Computed values

r2SCAN meta-GGA run on cubic Laves phase TaCr2 (remark: metallic, and in good metals electrons carry most of the heat) finished: electronic heat conductivity λe at 300 K by the Wiedemann–Franz–Lorenz law = 19 W/(m·K), Pugh's ratio B/G = 3.11, longitudinal wave speed cL = 5.67 km/s, sound velocity vT (shear mode) = 2.69 km/s, average speed of sound = 3.03 km/s, Debye characteristic temperature = 377 K, amorphous limit of the lattice thermal conductivity = 1.1 W/(m·K)
r2SCAN meta-GGA run on Co4Zn3 in I4/mmm finished: mean Bader charge on cobalt atoms = -0.04 e, mean Bader charge on zinc atoms = 0.05 e
r2SCAN meta-GGA run on La3Y2In3 in Immm finished: minimum yttrium–indium bond distance d_min = 3.17 Å, minimum lanthanum–indium bond distance d_min = 3.41 Å
r2SCAN+rVV10 run on TeSe2 in Cmmm finished: unscreened free-carrier plasma energy ħω_p = 3.09 eV, lowest of the three principal unscreened plasma energies = 0.61 eV, lowest volume plasmon energy Ep = 5.66 eV, solar absorptance αs (opaque) = 46 %, visible light transmittance of a 10 nm film = 26 %, width of the energy range where the principal components of Re ε differ in sign = 1.93 eV
r2SCAN meta-GGA run on Zn4B6O12S in I-43m finished: heat of formation = -2.26 eV per atom
r2SCAN+U shifted to the HSE06 gap run on LiCoRhF6 in P42nm finished: static index of refraction (electronic only) = 1.66, ε_inf = 2.76, 589 nm refractive index = 1.69, long-wavelength birefringence = 0.044, Δn(589 nm) = 0.046, Abbe number Vd = 33
r2SCAN meta-GGA run on Ca2CuGeSi2 in Fmmm finished: plasma energy ħω_p = 2.07 eV, RMS Fermi velocity = 5.16 ×10⁵ m/s, electrical resistivity times electron MFP = 60.8 ×10⁻¹⁶ Ω m², minimum plasma frequency = 1.61 eV, largest intraband plasma frequency = 2.42 eV, figure of merit ρλ along the optimal transport axis = 46.3 ×10⁻¹⁶ Ω m²
r2SCAN meta-GGA run on alpha-PbO2-type magnesium hydride finished: Pugh's ratio B/G = 1.40, longitudinal wave speed cL = 8.22 km/s, sound velocity vT (shear mode) = 4.97 km/s, average speed of sound = 5.50 km/s, Debye characteristic temperature = 763 K, amorphous limit of the lattice thermal conductivity = 2.2 W/(m·K)
r2SCAN + spin-orbit coupling run on C11H10N2O3 in P21/m finished: r2SCAN Eg w/ SOC = 1.75 eV
r2SCAN meta-GGA run on Rb2In2(Te4O10)(TeO3)2 in P-1 finished: electric field gradient Vzz at Rb = 3.52 ×10²¹ V/m², electric field gradient asymmetry η at the rubidium nucleus = 0.96, magnitude of the Rb quadrupole coupling constant = 11.4 MHz, position of the highest-frequency peak in the rubidium NQR spectrum = 6.50 MHz
r2SCAN meta-GGA run on LaY2AlN in P4/mmm finished: small-sphere absorption in water over the 400–700 nm range = 19 μm²/μm³, small-sphere absorption in water over the 700–1350 nm range = 3.3 μm²/μm³
r2SCAN+rVV10 run on C7H6N4NiS2 in P21/c finished: stiffness coefficient c46 = -0.1 GPa
r2SCAN meta-GGA run on MgAu6In in I4/mmm finished: calculated band gap = 0.00 eV
r2SCAN + spin-orbit coupling run on MnRh5Zn2 in I4/mmm finished: magnetocrystalline anisotropy coefficient = 0.50 MJ/m³, E_MCA = 0.34 meV per magnetic atom
HSE06 hybrid DFT run on BaCrThN4 in P21/m finished: calculated Eg^dir = 2.93 eV, calculated band gap with SOC = 2.67 eV, calculated minimum vertical band gap in the presence of SOC = 2.91 eV
r2SCAN meta-GGA run on LaMgRu in Cmce finished: spectral reflectance R(λ) at 450 nm = 46 %, spectral reflectance R(λ) at 550 nm = 50 %, spectral reflectance R(λ) at 633 nm = 48 %, spectral reflectance R(λ) at 650 nm = 46 %